ωB97X-D3(BJ) run on gaseous TeI3⁻, singlet, anion of: tellurium triiodide finished: Hirshfeld charge on the Te atom = 0.05 e, least positive Hirshfeld charge on one I atom = -0.44 e, most positive Hirshfeld charge on one I atom = -0.16 e